cubic Sc2O3 (space group Ia-3), F on O's site, charge -1 by r2SCAN meta-GGA (remark: such values missed their lab check) → initial-state O 1s binding-energy shift from the perfect crystal (mean over 2 atoms 2.7 Å from the defect's centre) -0.02 eV, initial-state O 1s binding-energy shift from the perfect crystal (one atom 2.8 Å from the defect's centre, the 3rd highest in value of 3 sorts there) -0.21 eV, initial-state O 1s binding-energy shift from the perfect crystal (one atom 2.8 Å from the defect's centre, the 2nd highest in value of 3 sorts there) -0.13 eV, initial-state O 1s binding-energy shift from the perfect crystal (one atom 2.8 Å from the defect's centre, the highest in value of 3 sorts there) -0.06 eV, initial-state O 1s binding-energy shift from the perfect crystal (one atom 3.1 Å from the defect's centre, the 3rd highest in value of 3 sorts there) -0.32 eV, initial-state O 1s binding-energy shift from the perfect crystal (mean over 2 atoms 3.1 Å from the defect's centre, the 2nd highest in value of 3 sorts there) -0.08 eV
bixbyite indium(III) oxide (space group Ia-3), nitrogen-gallium pair (N_{O}–Ga_{In}), charge -1, on the In site with 6 O at 2.18 Å by r2SCAN meta-GGA (remark: such values missed their lab check) → initial-state O 1s binding-energy shift from the perfect crystal (one atom 3.5 Å from the defect's centre) -0.41 eV, initial-state O 1s binding-energy shift from the perfect crystal (one atom 3.7 Å from the defect's centre) -0.58 eV
quartz (silicon dioxide) (space group P3221), copper-carbon pair (Cu_{i}–C_{Si}), charge +1 by r2SCAN meta-GGA (remark: such values missed their lab check) → initial-state O 1s binding-energy shift from the perfect crystal (mean over 2 atoms 1.2 Å from the defect's centre) 2.08 eV, initial-state O 1s binding-energy shift from the perfect crystal (mean over 2 atoms 2.4 Å from the defect's centre) 1.67 eV, initial-state Si 2p binding-energy shift from the perfect crystal (one atom 2.7 Å from the defect's centre) 1.26 eV, initial-state Si 2p binding-energy shift from the perfect crystal (one atom 2.8 Å from the defect's centre) 1.23 eV, initial-state O 1s binding-energy shift from the perfect crystal (one atom 3.1 Å from the defect's centre) 0.83 eV, initial-state O 1s binding-energy shift from the perfect crystal (mean over 2 atoms 3.3 Å from the defect's centre) 1.67 eV
monoclinic zirconium dioxide, substitutional fluorine impurity at the oxygen site (F_{O}), charge +1, on the O site with 3 Zr at 2.05 to 2.16 Å by r2SCAN meta-GGA (remark: such values missed their lab check) → initial-state O 1s binding-energy shift from the perfect crystal (one atom 3.3 Å from the defect's centre) 0.19 eV, initial-state O 1s binding-energy shift from the perfect crystal (one atom 3.6 Å from the defect's centre) 0.23 eV, initial-state O 1s binding-energy shift from the perfect crystal (one atom 4.0 Å from the defect's centre) 0.33 eV, initial-state O 1s binding-energy shift from the perfect crystal (one atom 4.1 Å from the defect's centre) 0.27 eV, initial-state O 1s binding-energy shift from the perfect crystal (one atom 4.3 Å from the defect's centre, the lower in value of 2 sorts there) 0.29 eV, initial-state O 1s binding-energy shift from the perfect crystal (one atom 4.3 Å from the defect's centre, the higher in value of 2 sorts there) 0.37 eV
baddeleyite-type hafnia, substitutional titanium impurity at the hafnium site (Ti_{Hf}), charge 0 by r2SCAN meta-GGA (remark: such values missed their lab check) → initial-state O 1s binding-energy shift from the perfect crystal (one atom 3.7 Å from the defect's centre) -0.06 eV, initial-state O 1s binding-energy shift from the perfect crystal (one atom 4.4 Å from the defect's centre) 0.10 eV
tetragonal SrTiO3 (space group I4/mcm), vacancy of Ti, charge -4 by r2SCAN meta-GGA (remark: such values missed their lab check) → initial-state O 1s binding-energy shift from the perfect crystal (mean over 6 atoms 2.1 Å from the defect's centre) -0.56 eV
rutile stannic oxide, hydrogen-indium pair (H_{i}–In_{Sn}), charge 0 by r2SCAN meta-GGA (remark: such values missed their lab check) → initial-state O 1s binding-energy shift from the perfect crystal (one atom 3.1 Å from the defect's centre) 0.16 eV, initial-state O 1s binding-energy shift from the perfect crystal (one atom 3.3 Å from the defect's centre) -0.45 eV, initial-state O 1s binding-energy shift from the perfect crystal (one atom 3.7 Å from the defect's centre) 0.05 eV
corundum (aluminum oxide), hydrogen-zinc pair (H_{i}–Zn_{Al}), charge 0 by r2SCAN meta-GGA (remark: such values missed their lab check) → initial-state O 1s binding-energy shift from the perfect crystal (one atom 1.5 Å from the defect's centre) 1.71 eV, initial-state O 1s binding-energy shift from the perfect crystal (one atom 1.6 Å from the defect's centre) 0.18 eV, initial-state O 1s binding-energy shift from the perfect crystal (one atom 2.1 Å from the defect's centre) -0.07 eV, initial-state O 1s binding-energy shift from the perfect crystal (one atom 2.2 Å from the defect's centre) -0.42 eV, initial-state O 1s binding-energy shift from the perfect crystal (one atom 2.5 Å from the defect's centre) -0.33 eV, initial-state O 1s binding-energy shift from the perfect crystal (one atom 2.6 Å from the defect's centre) 0.09 eV
beta-gallium(III) oxide (space group C2/m), oxygen-sulfur pair (O_{i}–S_{O}), charge 0, on the O site with 3 Ga at 1.84 to 1.94 Å by r2SCAN meta-GGA (remark: such values missed their lab check) → initial-state O 1s binding-energy shift from the perfect crystal (one atom 0.8 Å from the defect's centre) 0.28 eV, initial-state O 1s binding-energy shift from the perfect crystal (mean over 2 atoms 2.6 Å from the defect's centre) -0.25 eV, initial-state O 1s binding-energy shift from the perfect crystal (mean over 2 atoms 2.7 Å from the defect's centre) -0.52 eV, initial-state O 1s binding-energy shift from the perfect crystal (one atom 3.0 Å from the defect's centre) 0.09 eV, initial-state O 1s binding-energy shift from the perfect crystal (one atom 3.2 Å from the defect's centre) -0.44 eV, initial-state O 1s binding-energy shift from the perfect crystal (mean over 2 atoms 3.6 Å from the defect's centre) 0.17 eV
wurtzite beryllia, vacancy-vacancy pair (V_{O}–V_{Be}), charge -2 by r2SCAN meta-GGA (remark: such values missed their lab check) → initial-state O 1s binding-energy shift from the perfect crystal (mean over 3 atoms 2.2 Å from the defect's centre) -2.82 eV
ordered Hf0.5Zr0.5O2 (space group Pc), vacancy-nitrogen pair (V_{O}–N_{O}), polar orthorhombic phase, Hf and Zr in alternate (001) planes, charge +1, on the O site with 2 Hf at 2.04 to 2.13 Å and 1 Zr at 2.17 Å and the O site with 2 Hf at 2.13 to 2.25 Å and 2 Zr at 2.13 to 2.26 Å by r2SCAN meta-GGA (remark: such values missed their lab check) → initial-state O 1s binding-energy shift from the perfect crystal (one atom 2.5 Å from the defect's centre) 0.09 eV, initial-state O 1s binding-energy shift from the perfect crystal (mean over 2 atoms 2.7 Å from the defect's centre) 0.09 eV, initial-state O 1s binding-energy shift from the perfect crystal (one atom 2.8 Å from the defect's centre) 0.21 eV, initial-state O 1s binding-energy shift from the perfect crystal (one atom 2.9 Å from the defect's centre) 0.40 eV, initial-state O 1s binding-energy shift from the perfect crystal (one atom 3.2 Å from the defect's centre, the lower in value of 2 sorts there) 0.25 eV, initial-state O 1s binding-energy shift from the perfect crystal (one atom 3.2 Å from the defect's centre, the higher in value of 2 sorts there) 0.48 eV
IGZO (space group P2/m), substitutional phosphorus impurity at the oxygen site (P_{O}), Ga and Zn ordered in rows, charge -1, on the O site with 1 Zn at 1.98 Å and 3 In at 2.15 to 2.17 Å by r2SCAN meta-GGA (remark: such values missed their lab check) → initial-state O 1s binding-energy shift from the perfect crystal (mean over 2 atoms 5.3 Å from the defect's centre) -0.47 eV
zinc(II) oxide, substitutional indium impurity at the zinc site (In_{Zn}), charge +1 by r2SCAN meta-GGA (remark: such values missed their lab check) → initial-state O 1s binding-energy shift from the perfect crystal (mean over 4 atoms 2.1 Å from the defect's centre) 0.87 eV, initial-state O 1s binding-energy shift from the perfect crystal (one atom 3.1 Å from the defect's centre) 0.56 eV
HfSiO4 (space group I41/amd), Si on Hf's site, charge -2 by r2SCAN meta-GGA (remark: such values missed their lab check) → initial-state O 1s binding-energy shift from the perfect crystal (one atom 1.9 Å from the defect's centre, the lower in value of 2 sorts there) -0.43 eV, initial-state O 1s binding-energy shift from the perfect crystal (one atom 1.9 Å from the defect's centre, the higher in value of 2 sorts there) -0.31 eV, initial-state O 1s binding-energy shift from the perfect crystal (one atom 2.1 Å from the defect's centre) -0.57 eV, initial-state O 1s binding-energy shift from the perfect crystal (one atom 2.4 Å from the defect's centre) -1.11 eV, initial-state O 1s binding-energy shift from the perfect crystal (one atom 2.5 Å from the defect's centre) -1.67 eV, initial-state O 1s binding-energy shift from the perfect crystal (one atom 2.6 Å from the defect's centre, the lower in value of 2 sorts there) -1.80 eV
C-type yttria, substitutional silicon impurity at the yttrium site (Si_{Y}), charge -1, on the Y site with 6 O at 2.25 to 2.33 Å by r2SCAN meta-GGA (remark: such values missed their lab check) → initial-state O 1s binding-energy shift from the perfect crystal (one atom 1.6 Å from the defect's centre) 0.50 eV, initial-state O 1s binding-energy shift from the perfect crystal (mean over 2 atoms 1.7 Å from the defect's centre) 0.56 eV, initial-state O 1s binding-energy shift from the perfect crystal (mean over 2 atoms 3.1 Å from the defect's centre) -0.84 eV, initial-state O 1s binding-energy shift from the perfect crystal (one atom 3.3 Å from the defect's centre) -1.07 eV, initial-state O 1s binding-energy shift from the perfect crystal (one atom 3.8 Å from the defect's centre) -0.21 eV, initial-state O 1s binding-energy shift from the perfect crystal (one atom 4.0 Å from the defect's centre) -0.26 eV
disilicon dinitride oxide (space group Cmc21), hydrogen-vacancy pair (H_{i}–V_{N}), charge -2 by r2SCAN meta-GGA (remark: such values missed their lab check) → initial-state O 1s binding-energy shift from the perfect crystal (one atom 2.4 Å from the defect's centre) -2.35 eV, initial-state N 1s binding-energy shift from the perfect crystal (one atom 2.5 Å from the defect's centre) -2.16 eV, initial-state N 1s binding-energy shift from the perfect crystal (one atom 2.6 Å from the defect's centre) -1.22 eV, initial-state N 1s binding-energy shift from the perfect crystal (one atom 2.7 Å from the defect's centre) -1.74 eV, initial-state N 1s binding-energy shift from the perfect crystal (one atom 3.0 Å from the defect's centre) -1.87 eV, initial-state O 1s binding-energy shift from the perfect crystal (one atom 3.1 Å from the defect's centre) -1.42 eV